First-principles data

compound  system  functional  remark  energy difference from the polar phase [meV per 10-atom cell]
1L CuInP2S6 (CuInP2S6 structure type)  at +1% biaxial strain, in a form with the mobile ion in the middle plane, moved towards the other metal, on the polar form's lattice  DFT (LDA)  not checked against measurements  212.16